According to DD-PBE0 on r²SCAN+rVV10 geometries, rutile TiO<sub>2</sub> ((100) film strained 25% of the way to the lattice of SnO2, space group Pnn2) (remark: not checked against measurements) has a calculated band gap E<sub>g</sub> of 3.0 eV.
At the HSE06 on r²SCAN+rVV10 geometries level, the antipolar o-phase of HfO<sub>2</sub> with space group P 2_1/b 2_1/c 2_1/a (Pbca) (film constrained in plane to the (101) net of the polar phase, biaxially strained by +1%, in its own energetically favored orientation) (remark: not checked against measurements) shows a calculated band gap E<sub>g</sub> of 6.0 eV.
At the r²SCAN+rVV10 level, ZrO<sub>2</sub> (polar orthorhombic Pca2₁) doped with Ga on 6.25% of the cation sublattice and charge-balanced by vacancies on 1.56% of O sites ((001) film, biaxial strain ε = 0%, one quasi-random cation arrangement in a Zr<sub>30</sub>Ga<sub>2</sub>O<sub>63</sub> cell) (remark: not checked against measurements) shows a calculated band gap E<sub>g</sub> (counting any defect levels) of 4.0 eV.
At the HSE06 on r²SCAN+rVV10 geometries level, rock salt AlN with Mg on 25% of the cation sites and Si on 25% of the cation sites (stress-free, one quasi-random Al24Mg12Si12N48 cell) (remark: this method missed its lab check) shows a calculated band gap E<sub>g</sub> (counting any defect levels) of 5.0 eV.